DFT results

Bi2SrTe4 (No. 166)
functional: r2SCAN
density: 6.51 g/cm³
decomposition energy (negative if stable): 38 meV/atom
atomization energy per atom: 2.94 eV/atom

antiperovskite AlTi3N
functional: r2SCAN
ΔHf: -1.04 eV/atom

Ni3Si4 (No. 166)
functional: r2SCAN
ΔHf: -0.37 eV/atom

CaLa2SnO6 (R-3)
functional: r²SCANh
calculated smallest direct band-gap energy Eg,dir: 6.10 eV
calculated E_gap with SO coupling: 5.76 eV
density: 6.15 g/cm³
decomposition energy (negative if stable): 33 meV/atom

pyrite-type SnN2
functional: r2SCAN
volume: 11.0 A^3/atom

La2PbSi2 (Cmmm)
functional: the Boltzmann equation for a metal (r²SCAN, scaled by Ziman's formula, with PBEsol's spin-orbit correction)
Ziman resistivity ρe-ph at T = 77 K (r²SCAN plus SOC correction, if any): 10.32 μΩ-cm

In3Se4 (No. 166)
functional: r²SCAN+rVV10
ΔHf: -0.65 eV/atom

Cd3Ti4 (No. 139)
functional: r2SCAN
degree of current spin polarization (negative when minority-spin dominated): -23 %
smallest principal plasma frequency: 2.30 eV
maximum plasma frequency over all directions: 4.35 eV
ρ0λ: 16.8 10⁻¹⁶ Ω m²
ρ × λ (best axis): 13.0 10⁻¹⁶ Ω m²
(ρλ)_max (worst axis): 40.1 10⁻¹⁶ Ω m²

Tm2O2CN2 (No. 164)
functional: r²SCAN+rVV10
ΔHf: -2.51 eV/atom

InTiZrN (No. 164)
functional: Boltzmann equation in r²SCAN
ratio of coherence conductivity κc to total lattice thermal conductivity κL at 300 K (BTE with the r2SCAN functional): 0.56 %
mean phonon Γ/ω (r2SCAN, 300 K): 0.6 %

Sc3GeSe2 (Immm)
functional: r2SCAN
ΔHf: -1.61 eV/atom

BiO2 (No. 15)
functional: HSE06
phonon thermal conductivity along a at 300 K from the BTE with HSE06 force constants: 4.34 W/(m·K)
lattice thermal conductivity along the b axis at 300 K from the Boltzmann transport equation with HSE06: 3.62 W/(m·K)
lattice thermal conductivity along the c axis at 300 K (BTE, HSE06): 4.97 W/(m·K)
MFP below which phonons contribute 50% of κ_lat at 300 K (HSE06, BTE): 21.9 nm
average isotopically pure lattice thermal conductivity at 300 K (BTE, HSE06): 4.19 W/(m·K)
4-phonon scattering normalised by total scattering for heat-transporting modes at 300 K (phonon Boltzmann equation, HSE06 hybrid DFT): 10.4 %